DFT results

Formula  Symmetry  Functional  Result
Cs₂PaOCl₅  I4mm  r²SCAN+rVV10  n-type DOS effective mass 32 m_e; effective DOS Nc (T = 300 K) 4.6e+21 per cm³; gap to the next-higher conduction band 0.20 eV; effective mass of holes 8.8 m_e; hole DOS effective mass 13 m_e; NV (300 K) 1.2e+21 per cm³
MnPdTe₄  C2/m  r²SCAN+rVV10  nearest-neighbour bond length d(Pd–Te) 2.71 Å; nearest-neighbour bond length d(Mn–Te) 2.72 Å
TiMoSb₄  Cm  r²SCAN  bulk modulus B 96 GPa
MgO  P3m1  r²SCAN  mh (∥ ab) 9.0 m_e; effective hole mass along the crystallographic c axis 1.2 m_e